Formula & Space group & System & Method & Remark & Result \\
\hline
tetragonal MgSnP$_2$ & I-42d & (110) face, 8.4 Å film & PBEsol & doubtful: it includes the strain energy of another functional's geometry & surface energy per unit area 0.78 J m-2 \\
trigonal InAl$_7$N$_8$ & P3m1 & carbon-for-nitrogen substitution (site 5 of 8), 3.12% C & PBEsol & - & cell parameter a 3.159 angstrom; c-axis lattice parameter 20.48 angstrom; average distance from the impurity site to the 3 nearest atoms 1.939 angstrom; volumetric strain based on volume per atom 0.161 % \\